DFT results

When Dy₂SbSe (R-3m) is calculated with r2SCAN+rVV10 (remark: 4f moments left out), the magnetic moment is 0.00 μ_B/atom.

We ran r2SCAN meta-GGA on CaCu₆O₆F₂ (R-3m) and found that its magnetic moment is 0.00 μ_B/atom.

We ran r2SCAN meta-GGA on BeGeN₂ (C222) and found that its magnetic moment is 0.00 μ_B/atom.

We ran r2SCAN+U on Cr₈ZrMo₇F₄₈ (R-3) (remark: the magnetic order is undecided) and found that its magnetic moment is 0.06 μ_B/atom.

We ran r2SCAN meta-GGA on Na4TaN3 (Ibca) and found that its magnetic moment is 0.00 μ_B/atom.

We ran r2SCAN meta-GGA on Y₂HgTl (Fm-3m) (remark: the magnetic order is undecided) and found that its magnetic moment is 0.15 μ_B/atom.

We ran r2SCAN meta-GGA on LiSc4Se5 (I4/m) and found that its magnetic moment is 0.00 μ_B/atom.

Measurements on Fe3P (I-4) find a saturation moment per atom of 1.35 μB. We ran r2SCAN meta-GGA on Fe₃P (triiron phosphide) (I-4) and found that its magnetic moment is 1.74 μ_B/atom.

We ran r2SCAN meta-GGA on Sc₃Mg₃Pt₂ (P4/mmm) and found that its magnetic moment is 0.00 μ_B/atom.

When BiInTe (P-3m1) is calculated with vdW-DF-cx, the magnetic moment is 0.00 μ_B/atom.

When Nb₂Co₁₂P₇ (P-6) is calculated with r2SCAN meta-GGA, the magnetic moment is 0.47 μ_B/atom.

When Mg₁₅BeGe₈Si₈N₃₂ (P1) is calculated with r2SCANh, the magnetic moment is 0.00 μ_B/atom.

We ran GGA-PBEsol on ordered V₃Ge₀.₅Si₀.₅ (Pm-3) and found that its magnetic moment is 0.00 μ_B/atom.

We ran r2SCAN meta-GGA on La₂RuZn (P2₁/m) and found that its magnetic moment is 0.00 μ_B/atom.

We ran r2SCAN meta-GGA on Sc3NiAl3Si2 (P-62m) and found that its magnetic moment is 0.00 μ_B/atom.

We ran r2SCAN+rVV10 on Mg₅O₄(OH)₂ (R-3m) and found that its magnetic moment is 0.00 μ_B/atom.

When La(CN₂)F (Cmcm) is calculated with r2SCAN+rVV10, the magnetic moment is 0.00 μ_B/atom.

We ran r2SCAN meta-GGA on Ta₅Si₃O (P6₃/mcm) and found that its magnetic moment is 0.00 μ_B/atom.

When Sc5MnRh6 (Immm) is calculated with r2SCAN meta-GGA, the magnetic moment is 0.38 μ_B/atom.

We ran r2SCANh on Y₇Cu₁₆CoO₃₂ (C2) (remark: the magnetic order is undecided) and found that its magnetic moment is 0.07 μ_B/atom.

When Pt₂Au₃ (R-3m) is calculated with r2SCAN+rVV10, the magnetic moment is 0.00 μ_B/atom.

When ordered MgTe₀.₇₅Se₀.₂₅ (Pmm2) is calculated with r2SCAN+rVV10, the magnetic moment is 0.00 μ_B/atom.

We ran GGA-PBEsol on NiZnSb (F-43m) and found that its magnetic moment is 0.00 μ_B/atom.

When trirutile-type nickel tantalate is calculated with r2SCAN+rVV10, the magnetic moment is 0.00 μ_B/atom.